[hybrid DFT (HSE06)] PtNbHfS₆ in P3m1, No. 156, same cell size and shape as HfTiPtS₆: calculated band gap = 0.0 eV
[PET-OMat-S (machine-learned potential)] V₃TiO₆ in R3, No. 146: volume = 11 Å³/atom
[DFT (r2SCAN)] SrBa₂SeO₆ in Fm3̄m, No. 225: static dielectric constant = 17
[DFT (LDA)] gamma-Y₂Si₂O₇ (remark: doubtful: it includes the strain energy of another functional's geometry): formation energy = -3.6 eV/atom
[DFT-PBEsol] Mo₂Si₂C in P6₃/mmc, No. 194: formation energy = -0.1 eV/atom
[DFT-PBEsol] VCsTe₂ in C2/c, No. 15: formation energy = -0.6 eV/atom
[DFT (LDA)] ordered In₀.₂₅Ga₀.₇₅Sb in R3m, No. 160: bulk modulus = 52 GPa
[hybrid DFT (HSE06)] GaInAg₂GeO₆ in C2, No. 5: calculated band gap = 2.2 eV
[PET-OMat-S (machine-learned potential)] Ni₇Ge in Fm3̄m, No. 225, (001) biaxial strain, ε∥ = +3.6%, ε⊥ = 0: lowest optical phonon at the zone centre (negative if imaginary) = 92.56 cm⁻¹
[GFN1-xTB (tight binding)] NbTiSe₄ in P2/m, No. 10, (001) in-plane biaxial strain of +2% (remark: doubtful: it relaxed to a cell whose proportions differ from the given one's by over 8%; without LO-TO splitting): highest zone-center phonon = 275 cm-1
[LDA (VWN)] CrAs₂ in C2/m, No. 12, +4.5% axial strain in the [001] direction: density of states within about 0.2 eV of the Fermi level = 0.416 states/eV per atom
[DFT (r2SCAN)] MoCuAl in Imma: density = 7.674 g/cm³, mean distance to the nearest neighbour = 2.534 Å, lattice constant a = 4.770 Å, lattice constant b = 4.990 Å, lattice constant c = 6.781 Å, mean distance from the Mo site to its 16 nearest neighbours = 2.877 Å
[TM] BeNaAgSiSe4 in I-4: volume = 22 Å³/atom
[r2SCAN+rVV10] PbO in Pnma, -2% biaxial strain in the (100) plane (remark: without LO-TO splitting): highest zone-center phonon = 530 cm-1
[DFT (LDA)] Cd₃SSeTe in Cm, No. 8: hole mass (harmonic mean over directions) = 0.120 m_e, shear modulus (Hill average) = 16.62 GPa, Young's modulus (Hill average) = 45.27 GPa, Poisson's ratio (Hill average) = 0.361, longitudinal speed of sound in a polycrystal = 3.686 km/s
[MACE-MPA-0+D3(BJ) (machine-learned potential)] NaCs₂SbSe₄ in I4̄2m, No. 121: elastic constant C44 = 3.79 GPa, Poisson's ratio (Hill average) = 0.324, longitudinal speed of sound in a polycrystal = 2.489 km/s, transverse speed of sound in a polycrystal = 1.270 km/s, elastic Debye temperature = 130.5 K